Relaxed structures from a DFT study of Sn on Ga's site next to a vacancy of Ga in GaN (P63mc)

They can include metastable forms and reference structures, such as a clean host or a free molecule. Learned potentials proposed many of the starting structures, and made any amorphous part.

A periodic cell (Ga148N150Sn, net moment 2 μB), relaxed in DD-r2SCAN (18.4% exact exchange):
299
Lattice="15.8551 0 0 -7.9275 13.7309 0 0 0 15.4707" pbc="T T T"
Ga -0.001 1.832 -0.001
Ga 6.344 1.831 0.004
Ga 9.51 1.831 0.004
Ga -1.586 4.577 -0.001
Ga 1.585 4.577 -0.001
Ga 7.927 4.578 -0.001
Ga -3.172 7.323 0
Ga -0.001 7.322 0
Ga 3.171 7.323 0
Ga 6.342 7.324 0
Ga 9.512 7.324 0
Ga -4.758 10.07 0.001
Ga 4.756 10.07 0.001
Ga 7.927 10.07 0.001
Ga -6.343 12.816 0
Ga 6.342 12.816 0
N -0.001 1.833 1.942
N 3.165 1.835 1.94
N 6.337 1.832 1.938
N 9.516 1.832 1.938
N 12.689 1.835 1.94
N -1.585 4.58 1.943
N 1.583 4.58 1.943
N 4.752 4.583 1.939
N 7.927 4.581 1.94
N 11.102 4.583 1.939
N -3.17 7.327 1.943
N -0.001 7.325 1.945
N 3.169 7.327 1.943
N 6.341 7.327 1.944
N 9.513 7.327 1.944
N -4.755 10.073 1.947
N -1.584 10.068 1.932
N 1.582 10.068 1.932
N 4.754 10.073 1.947
N 7.927 10.071 1.945
N -6.343 12.817 1.944
N -3.176 12.821 1.928
N -0.001 12.828 1.944
N 3.175 12.821 1.928
N 6.341 12.817 1.944
Ga -1.577 11.912 2.531
Ga 1.576 11.912 2.531
Ga 1.584 0.918 2.575
Ga 4.754 0.919 2.564
Ga 7.927 0.923 2.647
Ga 11.1 0.919 2.564
Ga 14.27 0.918 2.575
Ga -0.001 3.664 2.576
Ga 3.17 3.665 2.574
Ga 6.34 3.664 2.572
Ga 9.514 3.664 2.572
Ga 12.684 3.665 2.574
Ga -1.587 6.41 2.576
Ga 1.585 6.41 2.576
Ga 4.755 6.411 2.575
Ga 7.927 6.41 2.577
Ga 11.099 6.411 2.575
Ga -3.168 9.158 2.577
Ga -0.001 9.157 2.573
Ga 3.167 9.158 2.577
Ga 6.34 9.157 2.578
Ga 9.513 9.157 2.578
Ga -4.754 11.905 2.578
Ga 4.753 11.905 2.578
Ga 7.927 11.902 2.577
N -1.799 11.774 4.44
N 1.798 11.774 4.44
N 1.581 0.919 4.521
N 4.738 0.928 4.51
N 11.115 0.928 4.51
N 14.273 0.919 4.521
N 7.927 1.038 4.52
N -0.001 3.664 4.521
N 3.165 3.67 4.519
N 6.32 3.703 4.513
N 9.534 3.703 4.513
N 12.689 3.67 4.519
N -1.586 6.408 4.522
N 1.585 6.408 4.522
N 4.752 6.421 4.519
N 7.927 6.417 4.522
N 11.102 6.421 4.519
N -3.173 9.149 4.523
N -0.001 9.144 4.523
N 3.172 9.149 4.523
N 6.34 9.16 4.523
N 9.514 9.16 4.523
N -4.764 11.907 4.526
N 4.763 11.907 4.526
N 7.927 11.902 4.522
Ga 3.163 1.842 5.149
Ga 6.346 1.843 5.086
Ga 9.508 1.843 5.086
Ga 12.691 1.842 5.149
Ga 7.927 4.577 5.139
Ga -0.001 1.835 5.154
Ga -1.584 4.579 5.155
Ga 1.582 4.579 5.155
Ga 4.747 4.592 5.151
Ga 11.107 4.592 5.151
Ga -3.172 7.321 5.157
Ga -0.001 7.311 5.159
Ga 3.171 7.321 5.157
Ga 6.341 7.327 5.153
Ga 9.513 7.327 5.153
Ga -1.575 10.025 5.19
Ga 1.573 10.025 5.19
Ga -4.755 10.074 5.156
Ga 4.754 10.074 5.156
Ga 7.927 10.072 5.155
Ga -6.348 12.82 5.156
Ga 6.347 12.82 5.156
Ga -3.195 12.858 5.179
Ga 3.194 12.858 5.179
N -0.001 1.833 7.099
N 3.151 1.836 7.097
N 12.702 1.836 7.097
N 6.259 1.873 7.062
N 9.595 1.873 7.062
N -1.583 4.576 7.1
N 1.582 4.576 7.1
N 4.743 4.587 7.099
N 7.927 4.574 7.094
N 11.11 4.587 7.099
N -3.173 7.315 7.102
N -0.001 7.313 7.104
N 3.172 7.315 7.102
N 6.341 7.323 7.1
N 9.513 7.323 7.1
N -1.597 10.026 7.115
N 1.595 10.026 7.115
N -4.758 10.067 7.103
N 4.757 10.067 7.103
N 7.927 10.069 7.1
N -0.001 12.645 7.148
N -6.345 12.815 7.102
N -3.173 12.815 7.112
N 3.172 12.815 7.112
N 6.343 12.815 7.102
Sn 7.927 0.83 7.602
Ga 1.575 0.914 7.735
Ga 4.712 0.913 7.74
Ga 11.142 0.913 7.74
Ga 14.278 0.914 7.735
Ga -0.001 3.661 7.735
Ga 3.164 3.665 7.734
Ga 6.326 3.693 7.731
Ga 9.527 3.693 7.731
Ga 12.69 3.665 7.734
Ga -1.587 6.404 7.737
Ga 1.586 6.404 7.737
Ga 4.755 6.411 7.736
Ga 7.927 6.41 7.73
Ga 11.099 6.411 7.736
Ga -3.184 9.137 7.744
Ga 3.183 9.137 7.744
Ga 6.344 9.153 7.734
Ga 9.51 9.153 7.734
Ga -4.762 11.895 7.738
Ga -1.592 11.854 7.733
Ga 1.59 11.854 7.733
Ga 4.761 11.895 7.738
Ga 7.927 11.898 7.735
Ga -0.001 9.137 7.753
N 1.583 0.914 9.68
N 4.753 0.913 9.68
N 7.927 0.915 9.704
N 11.101 0.913 9.68
N 14.27 0.914 9.68
N -0.001 3.66 9.68
N 3.17 3.66 9.679
N 6.341 3.661 9.674
N 9.513 3.661 9.674
N 12.684 3.66 9.679
N -1.587 6.405 9.682
N 1.586 6.405 9.682
N 4.758 6.405 9.681
N 7.927 6.405 9.676
N 11.096 6.405 9.681
N -3.178 9.145 9.686
N -0.001 9.148 9.692
N 3.177 9.145 9.686
N 6.343 9.152 9.679
N 9.51 9.152 9.679
N -4.762 11.897 9.682
N -1.605 11.883 9.697
N 1.604 11.883 9.697
N 4.761 11.897 9.682
N 7.927 11.898 9.68
Ga -0.001 1.83 10.315
Ga 3.166 1.831 10.316
Ga 6.329 1.836 10.322
Ga 9.525 1.836 10.322
Ga 12.688 1.831 10.316
Ga -1.586 4.575 10.315
Ga 1.584 4.575 10.315
Ga 4.754 4.577 10.314
Ga 7.927 4.577 10.312
Ga 11.1 4.577 10.314
Ga -3.174 7.317 10.318
Ga -0.001 7.316 10.318
Ga 3.172 7.317 10.318
Ga 6.343 7.322 10.313
Ga 9.511 7.322 10.313
Ga -4.76 10.066 10.316
Ga -1.593 10.059 10.324
Ga 1.591 10.059 10.324
Ga 4.759 10.066 10.316
Ga 7.927 10.068 10.314
Ga -6.345 12.814 10.315
Ga -3.176 12.808 10.319
Ga -0.001 12.782 10.306
Ga 3.174 12.808 10.319
Ga 6.344 12.814 10.315
N -0.001 1.83 12.258
N 3.169 1.831 12.257
N 6.34 1.831 12.258
N 9.514 1.831 12.258
N 12.685 1.831 12.257
N -1.586 4.575 12.258
N 1.585 4.575 12.258
N 4.756 4.575 12.257
N 7.927 4.576 12.255
N 11.097 4.575 12.257
N -3.172 7.32 12.261
N -0.001 7.318 12.26
N 3.171 7.32 12.261
N 6.342 7.322 12.257
N 9.512 7.322 12.257
N -4.759 10.068 12.259
N -1.588 10.063 12.266
N 1.586 10.063 12.266
N 4.758 10.068 12.259
N 7.927 10.069 12.259
N -6.344 12.815 12.258
N -3.175 12.816 12.263
N -0.001 12.811 12.253
N 3.174 12.816 12.263
N 6.343 12.815 12.258
Ga 1.584 0.914 12.892
Ga 4.754 0.916 12.893
Ga 7.927 0.912 12.886
Ga 11.1 0.916 12.893
Ga 14.27 0.914 12.892
Ga -0.001 3.661 12.893
Ga 3.17 3.661 12.892
Ga 6.342 3.662 12.894
Ga 9.512 3.662 12.894
Ga 12.684 3.661 12.892
Ga -1.587 6.405 12.894
Ga 1.585 6.405 12.894
Ga 4.757 6.406 12.893
Ga 7.927 6.407 12.892
Ga 11.096 6.406 12.893
Ga -0.001 9.148 12.892
Ga -3.175 9.151 12.894
Ga 3.174 9.151 12.894
Ga 6.342 9.153 12.894
Ga 9.511 9.153 12.894
Ga -4.76 11.898 12.892
Ga -1.587 11.898 12.889
Ga 1.585 11.898 12.889
Ga 4.759 11.898 12.892
Ga 7.927 11.899 12.893
N 1.584 0.916 14.835
N 4.755 0.919 14.832
N 7.927 0.918 14.828
N 11.099 0.919 14.832
N 14.27 0.916 14.835
N -0.001 3.662 14.836
N 3.17 3.663 14.834
N 6.342 3.663 14.834
N 9.512 3.663 14.834
N 12.684 3.663 14.834
N -1.586 6.408 14.837
N 1.585 6.408 14.837
N 4.757 6.409 14.836
N 7.927 6.409 14.835
N 11.097 6.409 14.836
N -3.175 9.153 14.836
N -0.001 9.15 14.834
N 3.173 9.153 14.836
N 6.342 9.155 14.838
N 9.512 9.155 14.838
N -4.761 11.899 14.834
N -1.586 11.901 14.835
N 1.584 11.901 14.835
N 4.759 11.899 14.834
N 7.927 11.9 14.837
Ga 3.17 1.833 15.468
Ga 12.684 1.833 15.468
Ga 4.756 4.578 15.468
Ga 11.098 4.578 15.468
Ga -1.586 10.067 15.461
Ga 1.585 10.067 15.46
Ga -3.176 12.819 15.459
Ga -0.001 12.824 15.465
Ga 3.175 12.819 15.459

A periodic cell (Ga148N150Sn, charge -1, net moment 1 μB), relaxed in DD-r2SCAN (18.4% exact exchange):
299
Lattice="15.8551 0 0 -7.9275 13.7309 0 0 0 15.4707" pbc="T T T"
Ga 12.666 1.878 0.025
Ga 11.101 4.586 -0.002
Ga -3.171 7.324 -0.001
Ga 4.758 10.065 -0.001
Ga 3.18 12.821 -0.001
Ga 6.372 12.78 0.024
N 6.358 1.837 1.942
N 9.505 1.835 1.945
N 3.252 1.88 1.905
N -1.618 4.608 1.945
N 1.584 4.579 1.945
N 4.769 4.591 1.939
N 7.927 4.58 1.944
N 11.088 4.583 1.946
N -3.182 7.33 1.947
N -0.003 7.327 1.941
N 3.173 7.327 1.947
N 6.343 7.322 1.944
N 9.509 7.32 1.945
N 7.921 10.048 1.942
N -4.754 10.05 1.945
N -1.587 10.07 1.943
N 1.585 10.071 1.944
N 4.755 10.067 1.947
N -6.343 12.712 1.909
N -3.173 12.816 1.938
N 0 12.817 1.944
N 3.169 12.817 1.947
N 12.643 1.842 1.955
N -0.146 1.892 2.044
N 6.34 12.807 1.958
Sn 1.519 0.95 2.441
Ga -0.038 3.685 2.545
Ga 4.791 0.914 2.571
Ga 7.931 0.916 2.578
Ga 11.081 0.917 2.583
Ga 14.222 0.926 2.584
Ga 3.179 3.706 2.568
Ga 6.344 3.667 2.575
Ga 9.511 3.665 2.577
Ga 12.681 3.675 2.58
Ga -1.593 6.418 2.571
Ga 1.581 6.405 2.565
Ga 4.757 6.415 2.575
Ga 7.926 6.407 2.578
Ga 11.096 6.409 2.578
Ga -3.167 9.148 2.579
Ga 6.335 9.145 2.578
Ga 9.513 9.145 2.578
Ga 0 9.152 2.572
Ga 3.168 9.153 2.577
Ga -4.734 11.867 2.575
Ga -1.584 11.899 2.571
Ga 1.584 11.899 2.576
Ga 4.749 11.896 2.581
Ga 7.903 11.862 2.585
N 1.592 0.909 4.55
N 4.758 0.915 4.517
N 7.924 0.915 4.524
N 11.085 0.914 4.528
N 14.237 0.901 4.549
N -0.007 3.686 4.531
N 3.17 3.664 4.517
N 6.34 3.663 4.522
N 9.508 3.662 4.524
N 12.677 3.664 4.529
N -1.591 6.418 4.522
N 1.585 6.414 4.518
N 4.755 6.41 4.522
N 7.925 6.409 4.524
N 11.095 6.41 4.524
N -3.172 9.157 4.525
N -0.001 9.157 4.52
N 3.168 9.155 4.523
N 6.339 9.153 4.524
N 9.511 9.154 4.524
N -4.756 11.897 4.52
N -1.588 11.901 4.519
N 1.582 11.9 4.523
N 4.75 11.895 4.526
N 7.923 11.897 4.526
Ga -0.029 1.848 5.131
Ga 3.181 1.84 5.162
Ga 6.342 1.833 5.157
Ga 9.507 1.833 5.16
Ga 12.67 1.833 5.166
Ga -1.589 4.586 5.155
Ga 1.577 4.582 5.151
Ga 4.754 4.58 5.155
Ga 7.925 4.578 5.157
Ga 11.095 4.579 5.157
Ga -3.173 7.325 5.157
Ga -0.002 7.324 5.151
Ga 3.167 7.324 5.153
Ga 6.339 7.322 5.158
Ga 9.511 7.322 5.158
Ga -4.757 10.066 5.159
Ga -1.585 10.07 5.155
Ga 1.583 10.069 5.156
Ga 4.752 10.067 5.159
Ga 7.924 10.065 5.161
Ga -6.342 12.802 5.167
Ga -3.171 12.816 5.155
Ga -0.002 12.815 5.156
Ga 3.166 12.815 5.158
Ga 6.332 12.814 5.166
N -0.004 1.832 7.085
N 3.173 1.832 7.098
N 6.34 1.831 7.1
N 9.509 1.832 7.103
N 12.676 1.833 7.109
N -1.592 4.582 7.101
N 1.587 4.58 7.097
N 4.756 4.578 7.098
N 7.925 4.578 7.101
N 11.093 4.58 7.1
N -3.174 7.326 7.101
N -0.001 7.326 7.096
N 3.17 7.325 7.098
N 6.341 7.323 7.102
N 9.511 7.324 7.102
N -4.758 10.07 7.102
N -1.586 10.071 7.1
N 1.584 10.07 7.101
N 4.754 10.068 7.102
N 7.926 10.067 7.102
N -6.343 12.812 7.102
N -3.172 12.816 7.099
N -0.002 12.816 7.101
N 3.168 12.815 7.103
N 6.34 12.811 7.109
Ga 1.579 0.92 7.727
Ga 4.754 0.916 7.738
Ga 7.925 0.916 7.737
Ga 11.095 0.916 7.738
Ga 14.27 0.919 7.73
Ga -0.002 3.662 7.725
Ga 3.169 3.664 7.735
Ga 6.339 3.663 7.735
Ga 9.511 3.663 7.737
Ga 12.681 3.666 7.734
Ga -1.586 6.41 7.734
Ga 1.583 6.408 7.733
Ga 4.753 6.408 7.735
Ga 7.926 6.408 7.736
Ga 11.098 6.409 7.736
Ga -3.171 9.154 7.736
Ga -0.001 9.152 7.736
Ga 3.169 9.153 7.737
Ga 6.339 9.153 7.737
Ga 9.512 9.153 7.737
Ga -4.757 11.901 7.739
Ga -1.587 11.9 7.736
Ga 1.584 11.9 7.738
Ga 4.753 11.899 7.738
Ga 7.926 11.899 7.739
N 1.586 0.916 9.666
N 4.756 0.915 9.678
N 7.927 0.915 9.679
N 11.096 0.914 9.68
N 14.272 0.918 9.674
N 0 3.662 9.665
N 3.173 3.661 9.671
N 6.342 3.662 9.677
N 9.512 3.662 9.68
N 12.68 3.664 9.671
N -1.585 6.411 9.673
N 1.585 6.411 9.672
N 4.755 6.408 9.677
N 7.927 6.408 9.679
N 11.098 6.409 9.678
N -3.17 9.154 9.678
N 0 9.154 9.68
N 3.171 9.154 9.68
N 6.341 9.154 9.68
N 9.513 9.153 9.678
N -4.756 11.9 9.679
N -1.585 11.9 9.679
N 1.586 11.9 9.682
N 4.754 11.899 9.679
N 7.929 11.898 9.677
Ga 0.009 1.836 10.319
Ga 3.165 1.831 10.32
Ga 6.34 1.831 10.314
Ga 9.513 1.832 10.316
Ga 12.685 1.835 10.305
Ga -1.584 4.576 10.311
Ga 1.583 4.576 10.311
Ga 4.753 4.576 10.313
Ga 7.927 4.576 10.315
Ga 11.1 4.577 10.316
Ga -3.168 7.321 10.316
Ga 0 7.319 10.319
Ga 3.167 7.32 10.317
Ga 6.34 7.322 10.314
Ga 9.514 7.323 10.314
Ga -4.756 10.069 10.314
Ga -1.585 10.068 10.316
Ga 1.585 10.068 10.317
Ga 4.755 10.069 10.316
Ga 7.928 10.069 10.314
Ga -6.342 12.823 10.321
Ga -3.172 12.817 10.315
Ga 0 12.815 10.316
Ga 3.172 12.816 10.318
Ga 6.343 12.817 10.305
N 12.684 1.836 12.243
N -1.595 4.578 12.235
N 1.593 4.579 12.234
N 6.344 12.814 12.243
N 0.012 1.834 12.251
N 3.173 1.834 12.251
N 6.348 1.832 12.254
N 9.517 1.832 12.258
N 4.763 4.58 12.253
N 7.929 4.577 12.257
N 11.096 4.578 12.257
N -3.17 7.322 12.255
N 0.001 7.32 12.259
N 3.171 7.324 12.257
N 6.343 7.323 12.257
N 9.513 7.322 12.257
N -4.754 10.064 12.253
N -1.583 10.068 12.258
N 1.587 10.07 12.259
N 4.758 10.071 12.259
N 7.927 10.063 12.255
N -6.343 12.812 12.252
N -3.167 12.814 12.255
N 0.003 12.815 12.259
N 3.175 12.817 12.262
Ga 14.295 0.933 12.848
Ga 4.753 0.919 12.89
Ga 7.93 0.917 12.891
Ga 11.109 0.921 12.893
Ga 0.001 3.664 12.944
Ga 3.164 3.665 12.882
Ga 6.341 3.662 12.89
Ga 9.516 3.663 12.893
Ga 12.694 3.666 12.89
Ga -1.583 6.393 12.902
Ga 1.584 6.392 12.905
Ga 4.754 6.407 12.89
Ga 7.928 6.407 12.89
Ga 11.102 6.408 12.891
Ga -3.169 9.149 12.891
Ga 0.001 9.146 12.895
Ga 3.172 9.151 12.893
Ga 6.342 9.153 12.891
Ga 9.516 9.153 12.889
Ga -4.758 11.9 12.888
Ga -1.585 11.899 12.893
Ga 1.589 11.9 12.894
Ga 4.765 11.905 12.894
Ga 7.93 11.901 12.879
Ga 1.579 0.923 12.971
N 1.719 0.822 14.835
N 14.052 0.791 14.751
N 4.807 0.915 14.828
N 7.943 0.915 14.834
N 11.097 0.921 14.839
N 3.183 3.674 14.822
N 6.348 3.666 14.835
N 9.513 3.666 14.838
N 12.674 3.677 14.834
N -0.014 3.81 14.783
N -1.607 6.436 14.838
N 1.607 6.426 14.842
N 4.763 6.412 14.834
N 7.927 6.408 14.835
N 11.093 6.413 14.836
N -3.165 9.149 14.834
N 6.342 9.149 14.836
N 9.516 9.144 14.835
N 0.005 9.155 14.838
N 3.177 9.16 14.837
N -4.724 11.849 14.827
N -1.576 11.898 14.837
N 1.593 11.902 14.839
N 4.762 11.895 14.841
N 7.93 11.875 14.825
Ga 3.171 1.829 15.394
Ga 1.543 4.537 15.449
Ga -6.32 12.8 15.401
Ga 6.359 1.834 15.463
Ga 9.515 1.836 15.469
Ga -1.551 4.563 15.457
Ga 4.751 4.578 15.459
Ga 7.928 4.579 15.468
Ga 0.001 7.307 15.457
Ga 3.172 7.324 15.468
Ga 6.342 7.32 15.467
Ga 9.512 7.319 15.469
Ga -4.746 10.049 15.466
Ga -1.582 10.065 15.465
Ga 1.588 10.068 15.467
Ga 7.932 10.056 15.464
Ga -3.173 12.818 15.451
Ga 0.005 12.816 15.466

A periodic cell (Ga148N150Sn, charge -2), relaxed in DD-r2SCAN (18.4% exact exchange):
299
Lattice="15.8551 0 0 -7.9275 13.7309 0 0 0 15.4707" pbc="T T T"
Ga 7.927 4.579 -0.001
Ga -4.753 10.064 0
Ga 4.752 10.064 0
Ga -0.001 12.815 -0.001
N 3.175 1.831 1.941
N 6.344 1.832 1.946
N 9.51 1.832 1.946
N 12.679 1.831 1.941
N 4.765 4.58 1.942
N 7.927 4.58 1.946
N 11.089 4.58 1.942
N -3.18 7.334 1.943
N -0.001 7.33 1.945
N 3.179 7.334 1.943
N 6.344 7.326 1.942
N 9.51 7.326 1.942
N -4.76 10.072 1.947
N -1.587 10.074 1.945
N 1.586 10.074 1.945
N 4.758 10.072 1.947
N 7.927 10.072 1.941
N -6.341 12.812 1.94
N -3.171 12.817 1.945
N -0.001 12.818 1.946
N 3.169 12.817 1.945
N 6.339 12.812 1.94
N -0.001 1.814 1.97
N -1.615 4.598 1.959
N 1.613 4.598 1.959
Ga -0.001 3.695 2.533
Ga 1.597 0.911 2.584
Ga 4.758 0.917 2.578
Ga 7.927 0.917 2.58
Ga 11.096 0.917 2.578
Ga 14.257 0.911 2.584
Ga 3.174 3.671 2.576
Ga 6.342 3.665 2.576
Ga 9.512 3.665 2.576
Ga 12.68 3.671 2.576
Ga -1.592 6.417 2.575
Ga 1.59 6.417 2.575
Ga 4.756 6.41 2.572
Ga 7.927 6.41 2.576
Ga 11.098 6.41 2.572
Ga -3.172 9.156 2.577
Ga -0.001 9.154 2.574
Ga 3.171 9.156 2.577
Ga 6.342 9.154 2.577
Ga 9.511 9.154 2.577
Ga -4.755 11.9 2.579
Ga -1.585 11.901 2.579
Ga 1.584 11.901 2.579
Ga 4.753 11.9 2.579
Ga 7.927 11.901 2.576
N 1.588 0.914 4.521
N 4.758 0.915 4.521
N 7.927 0.916 4.524
N 11.096 0.915 4.521
N 14.266 0.914 4.521
N -0.001 3.665 4.495
N 3.176 3.66 4.521
N 6.343 3.662 4.521
N 9.511 3.662 4.521
N 12.678 3.66 4.521
N -1.588 6.416 4.521
N 1.587 6.416 4.521
N 4.758 6.41 4.518
N 7.927 6.41 4.523
N 11.096 6.41 4.518
N -3.173 9.158 4.522
N -0.001 9.16 4.519
N 3.171 9.158 4.522
N 6.342 9.155 4.522
N 9.511 9.155 4.522
N -4.758 11.901 4.523
N -1.586 11.902 4.523
N 1.585 11.902 4.523
N 4.756 11.901 4.523
N 7.927 11.901 4.521
Ga -0.001 1.842 5.147
Ga -1.582 4.578 5.145
Ga 1.581 4.578 5.145
Ga 3.171 1.834 5.158
Ga 6.341 1.833 5.158
Ga 9.513 1.833 5.158
Ga 12.682 1.834 5.158
Ga 4.755 4.579 5.157
Ga 7.927 4.578 5.159
Ga 11.098 4.579 5.157
Ga -3.172 7.324 5.157
Ga -0.001 7.326 5.153
Ga 3.17 7.324 5.157
Ga 6.34 7.323 5.159
Ga 9.514 7.323 5.159
Ga -4.757 10.07 5.159
Ga -1.586 10.069 5.158
Ga 1.584 10.069 5.158
Ga 4.756 10.07 5.159
Ga 7.927 10.07 5.159
Ga -6.343 12.818 5.162
Ga -3.171 12.817 5.158
Ga -0.001 12.816 5.159
Ga 3.17 12.817 5.158
Ga 6.342 12.818 5.162
N -0.001 1.832 7.085
N 3.171 1.828 7.093
N 6.342 1.832 7.099
N 9.512 1.832 7.099
N 12.683 1.828 7.093
N -1.584 4.576 7.083
N 1.583 4.576 7.083
N 4.758 4.579 7.095
N 7.927 4.577 7.101
N 11.096 4.579 7.095
N -3.175 7.324 7.095
N -0.001 7.327 7.088
N 3.173 7.324 7.095
N 6.341 7.322 7.102
N 9.513 7.322 7.102
N -4.757 10.069 7.1
N -1.586 10.07 7.099
N 1.585 10.07 7.099
N 4.756 10.069 7.1
N 7.927 10.069 7.101
N -6.343 12.816 7.1
N -3.171 12.815 7.099
N -0.001 12.816 7.101
N 3.169 12.815 7.099
N 6.342 12.816 7.1
Ga 1.579 0.924 7.745
Ga 4.753 0.917 7.737
Ga 7.927 0.917 7.737
Ga 11.101 0.917 7.737
Ga 14.275 0.924 7.745
Ga 3.164 3.664 7.734
Ga 6.337 3.664 7.741
Ga 9.516 3.664 7.741
Ga 12.69 3.664 7.734
Ga -1.582 6.403 7.734
Ga 1.581 6.403 7.734
Ga 4.751 6.405 7.743
Ga 7.927 6.407 7.74
Ga 11.103 6.405 7.743
Ga -3.17 9.149 7.74
Ga -0.001 9.148 7.739
Ga 3.169 9.149 7.74
Ga 6.341 9.153 7.739
Ga 9.513 9.153 7.739
Ga -4.758 11.901 7.737
Ga -1.587 11.898 7.738
Ga 1.586 11.898 7.738
Ga 4.757 11.901 7.737
Ga 7.927 11.902 7.739
Ga -0.001 3.661 7.753
N 1.588 0.916 9.673
N 4.763 0.91 9.675
N 7.927 0.914 9.678
N 11.091 0.91 9.675
N 14.266 0.916 9.673
N -0.001 3.658 9.671
N 3.176 3.654 9.654
N 6.341 3.662 9.679
N 9.513 3.662 9.679
N 12.678 3.654 9.654
N -1.581 6.416 9.655
N 1.579 6.416 9.655
N 4.752 6.405 9.682
N 7.927 6.407 9.682
N 11.101 6.405 9.682
N -3.171 9.151 9.678
N -0.001 9.158 9.677
N 3.169 9.151 9.678
N 6.341 9.151 9.681
N 9.513 9.151 9.681
N -4.754 11.896 9.675
N -1.585 11.898 9.679
N 1.584 11.898 9.679
N 4.753 11.896 9.675
N 7.927 11.897 9.678
Ga 3.168 1.84 10.304
Ga 6.34 1.833 10.313
Ga 9.513 1.833 10.313
Ga 12.685 1.84 10.304
Ga 4.737 4.569 10.329
Ga 7.927 4.574 10.318
Ga 11.117 4.569 10.329
Ga -3.154 7.309 10.328
Ga -0.001 7.31 10.315
Ga 3.153 7.309 10.328
Ga 6.335 7.317 10.319
Ga 9.519 7.317 10.319
Ga -4.753 10.065 10.315
Ga -1.585 10.064 10.315
Ga 1.584 10.064 10.315
Ga 4.751 10.065 10.315
Ga 7.927 10.069 10.317
Ga -6.342 12.823 10.313
Ga -3.172 12.815 10.313
Ga -0.001 12.814 10.313
Ga 3.171 12.815 10.313
Ga 6.341 12.823 10.313
Ga -0.001 1.858 10.4
Ga -1.573 4.571 10.369
Ga 1.572 4.571 10.369
N 3.195 1.822 12.245
N 12.659 1.822 12.245
N -1.749 4.668 12.198
N 1.748 4.668 12.198
N -0.001 1.637 12.255
N 6.35 1.826 12.257
N 9.503 1.826 12.257
N 4.793 4.566 12.265
N 7.927 4.574 12.26
N 11.061 4.566 12.265
N -0.001 7.336 12.254
N 6.342 7.321 12.261
N 9.512 7.321 12.261
N -3.182 7.357 12.263
N 3.181 7.357 12.263
N -4.754 10.063 12.257
N -1.584 10.075 12.259
N 1.582 10.075 12.259
N 4.752 10.063 12.257
N 7.927 10.062 12.261
N -6.313 12.764 12.25
N -3.162 12.811 12.258
N -0.001 12.815 12.257
N 3.161 12.811 12.258
N 6.312 12.764 12.25
Ga 1.593 0.905 12.816
Ga 14.261 0.905 12.816
Ga 4.758 0.917 12.882
Ga 7.927 0.912 12.889
Ga 11.095 0.917 12.882
Ga 3.128 3.675 12.872
Ga 6.346 3.66 12.891
Ga 9.508 3.66 12.891
Ga 12.725 3.675 12.872
Ga -1.574 6.364 12.873
Ga 1.573 6.364 12.873
Ga 4.737 6.397 12.877
Ga 7.927 6.404 12.886
Ga 11.117 6.397 12.877
Ga -0.001 9.141 12.887
Ga 6.338 9.15 12.885
Ga 9.516 9.15 12.885
Ga -3.169 9.153 12.89
Ga 3.168 9.153 12.89
Ga -4.744 11.885 12.886
Ga -1.582 11.897 12.89
Ga 1.581 11.897 12.89
Ga 4.743 11.885 12.886
Ga 7.927 11.908 12.871
N 1.676 0.864 14.799
N 4.778 0.909 14.834
N 7.927 0.912 14.837
N 11.076 0.909 14.834
N 14.178 0.864 14.799
N 3.181 3.661 14.841
N 6.349 3.66 14.842
N 9.505 3.66 14.842
N 12.673 3.661 14.841
N -1.599 6.45 14.836
N 1.597 6.45 14.836
N 4.758 6.411 14.835
N 7.927 6.409 14.836
N 11.096 6.411 14.835
N -3.173 9.167 14.84
N -0.001 9.165 14.838
N 3.172 9.167 14.84
N 6.341 9.156 14.836
N 9.513 9.156 14.836
N -4.742 11.888 14.837
N -1.582 11.901 14.838
N 1.581 11.901 14.838
N 4.74 11.888 14.837
N 7.927 11.903 14.832
N -0.001 3.811 14.985
Sn -0.001 1.898 15.326
Ga -1.6 4.622 15.442
Ga 1.599 4.622 15.442
Ga 3.216 1.845 15.462
Ga 6.351 1.833 15.468
Ga 9.503 1.833 15.468
Ga 12.638 1.845 15.462
Ga 4.756 4.579 15.459
Ga 11.098 4.579 15.459
Ga -3.174 7.334 15.46
Ga -0.001 7.324 15.458
Ga 3.172 7.334 15.46
Ga 6.34 7.321 15.462
Ga 9.514 7.321 15.462
Ga -1.584 10.069 15.467
Ga 1.583 10.069 15.467
Ga 7.927 10.067 15.462
Ga -6.324 12.783 15.464
Ga -3.164 12.814 15.468
Ga 3.163 12.814 15.468
Ga 6.323 12.783 15.464
